| compound | system | theory | remark | Ga 1s binding energy shift in the initial-state approximation, relative to the Ga mean in the pristine film [eV] | Ga 1s binding energy shift in the initial-state approximation, relative to the same atom without the defect [eV] |
|---|---|---|---|---|---|
| reduced-density amorphous InGaZnO4 (ρ = 5.24 g cm⁻³) | Ga atom (bonded to 5 O; 3.05 Å from the defect) at interstitial H (charge -1; as a hydroxyl; nearest metals Ga at 2.4 Å, Zn at 2.8 Å, In at 2.9 Å, Ga at 3.0 Å and Ga at 3.2 Å) | r²SCAN | not checked against measurements; a learned potential made the glass; it may ionize in a larger cell; metals trap two of the electrons, and in HSE06 such forms are almost never as stable as charge +1; includes a lasting rearrangement of the glass; without the cell's charged background, about 0.2 eV higher per unit of positive charge; with the core hole its sign may differ | -0.31 | -0.04 |